Computed values

compound, case, method, remark, charge state stable for all Fermi levels in the Si band gap [e]
regular Si-Si bond with added S near the interface of nitrided SiO2 on Si(001), "1.2 Å deep in Si, measured from interface 1", HISS, one site in one model; shallow levels aren't counted, 0.00